Q: What does transition-state theory on r2SCAN+rVV10 give for the reaction Hf(OtBu)4 → Hf(OtBu)3* + OtBu* (Hf(OtBu)4 = tetrakis(tert-butoxo)hafnium) at a full inhibitor layer of acetylacetone (enol) (bound by Hacac → C5H7O2* + ½ H2; 2.7 per nm²) on bare Cu(111) (1.48 nm² cell, gas at 10 Pa) (remark: not checked against measurements; an unconfirmed saddle; the inhibitors move aside, over an unknown barrier; the product can fall back, so it assumes a further step that takes 1 s; with estimated vibrations)?
A: The log10 of the net rate per site in s⁻¹ at 150 °C, ignoring competing reactions is -17.5, the log10 of the net rate per site in s⁻¹ at 250 °C, ignoring competing reactions is -15.1 and the log10 of the net rate per site in s⁻¹ at 350 °C, ignoring competing reactions is -14.5.

Q: What does r2SCAN meta-GGA give for wurtzite GaN with 12.5% Mg and 12.5% Ti on the cation sublattice (stress-free, one quasi-random Ga36Mg6Ti6N48 cell, single domain) (remark: the same calculation in r2SCAN+rVV10 missed its lab check)?
A: The piezoelectric coefficient d33 is 4.7 pm/V, the piezoelectric coefficient d31 is -2.0 pm/V, the piezoelectric coefficient d15 is -2.5 pm/V and the film piezoelectric modulus d33,f under substrate clamping, along c is 3.35 pm/V.

Q: What does r2SCAN on HSE06 geometries give for a zinc divacancy (Va_Zn–Va_Zn) in monoclinic InGaZnO₄ (space group P2/m, monoclinic) (Ga and Zn ordered in rows, charge -1, spin 1/2, about C1 symmetry, nucleus: O with 1 O at 1.31 Å and 1 In at 2.27 Å, part of the defect and with the most spin)?
A: The nuclear quadrupole coupling constant of ¹⁷O is 15.1 MHz and the atomic spin population (Voronoi partitioning) is 0.500 electrons.

Q: What does scalar-relativistic Hartree-Fock give for a two-atom system of uncharged B and Ga in free space (lowest electronic state found, relative to the separate atoms) (remark: not checked against measurements)?
A: The two-body interaction energy at 0.35 Å separation is 887.0 eV, the two-body interaction energy at 0.4 Å separation is 644.7 eV, the two-body interaction energy at 0.45 Å separation is 473.6 eV, the two-body interaction energy at 0.5 Å separation is 347.4 eV, the two-body interaction energy at 0.6 Å separation is 190.1 eV and the two-body interaction energy at 0.7 Å separation is 111.0 eV.

Q: What does r2SCAN+rVV10 give for Ce-doped antipolar orthorhombic HfO₂ (Pbca, 12.5% cation substitution, dopants filling neighboring cation planes one after another, planes normal to the polar-phase b axis) (stress-free, Hf28Ce4O64 cell)?
A: The cell volume normalised by the number of cation sites is 33.89 Å³.

Task: estimate the r2SCAN+rVV10 result for the reaction OH* + Hacac → acac* + H2O (Hacac = acetylacetone (enol)) on methylated amorphous SiO₂ with 2.8 Si-CH₃/nm² and 1.4 OH/nm² (model of SiOCH) (1.45 nm² cell) (remark: one patch of a glass that a learned potential made; the slab may have a lower form).
Answer: Bader net atomic charge of the reacting Si at the saddle point 3.35 e and Bader net atomic charge of the reacting H at the saddle point 0.64 e

Task: estimate the DFT (PBEsol) result for wurtzite GaN with 25% Be and 25% Sn on the cation sublattice (stress-free, one quasi-random Ga24Be12Sn12N48 cell, single domain) (remark: not checked against measurements).
Answer: e33 1.06 C m⁻², e31 -0.48 C m⁻², e15 -0.24 C m⁻² and piezoelectric stress constant e31,f of a clamped thin film -0.79 C m⁻²

Task: estimate the HSE06 hybrid DFT result for Al on Si's site in Si2CN4 (space group Aea2) (with the pure elements as reservoirs) (remark: a lower state may be missing; not checked against measurements).
Answer: formation energy ΔEf with the Fermi level at the center of the bandgap -0.28 eV, equilibrium charge state for a mid-gap Fermi level -1 e, formation energy in the +1 charge state with the Fermi level at the valence band maximum 2.00 eV, formation energy in the 0 charge state with the Fermi level at the valence band maximum 2.00 eV and formation energy in the -1 charge state with the Fermi level at the valence band maximum 2.62 eV

Task: estimate the PBEsol on HSE06 geometries result for a phosphorus-on-nitrogen substitution (P_N) in 2H-AlN (charge +1, spin 1/2, about C3v symmetry, nucleus: P with 4 Al at 2.22 to 2.42 Å, part of the defect and with the most spin).
Answer: atomic spin population (Voronoi partitioning) 0.433 electrons

Task: estimate the ωB97X-D3(BJ) result for gaseous ScCp3⁺ (doublet, cation of: tris(cyclopentadienyl)scandium).
Answer: zero-point energy 6.961 eV

Task: estimate the HSE06 hybrid DFT result for a dangling-bond center on nitrogen bonded to two silicon atoms in the interfacial region of SiO₂ on Si₃N₄ (6.0 Å into the amorphous Si3N4 from interface 2) (remark: one site in one model; this method missed its lab check).
Answer: isotropic 14N hyperfine parameter at the most spin-polarized atom in charge state 0 34.7 MHz

Task: estimate the PBE0-D3(BJ) result for gaseous CuF2.
Answer: electric dipole moment 0.00 D, orbital energy of the HOMO -9.98 eV, theoretical E_LUMO − E_HOMO 4.24 eV, E_ZPVE 10.7 kJ mol⁻¹, standard molar entropy at 298 K 256 J/(mol K) and harmonic frequency of the mode with the highest IR intensity 769 cm⁻¹

Task: estimate the r2SCAN meta-GGA result for F on O's site in amorphous In-Ga oxide (In:Ga = 1:1) (at an O site originally bonded to Ga at 1.85 Å, Ga at 1.88 Å, Ga at 2.04 Å, Fermi level at the conduction band minimum, against ½F2 and ½O2) (remark: a learned potential made the glass; not checked against measurements; one site in one model; includes a lasting rearrangement of the glass).
Answer: ΔEf (charge +1) -0.92 eV

Q: What does r2SCAN-D4//ωB97X-D3(BJ) give for the gas-phase dissociative electron attachment e⁻ + CHBr3 → CBr3⁻ + H (remark: not checked against measurements)?
A: The thermochemical threshold Eth(0 K) is 1.46 eV.

Q: What does DFT-LDA give for ZrO₂ in space group Pca2₁ (No. 29) ((001) film at 0% biaxial strain, lowest unconstrained path found for polarization reversal in 32 formula units) (remark: not checked against measurements)?
A: The ferroelectric switching barrier is 32.9 meV per formula unit.

Task: estimate the r2SCAN meta-GGA result for H interstitial in 1:2:1 (In:Ga:Zn) amorphous In-Ga-Zn oxide (charge 0, with H bonded to Zn at 1.72 Å, and 2.29 Å from the nearest O) (remark: a learned potential made the glass).
Answer: Bader charge of H -0.11 e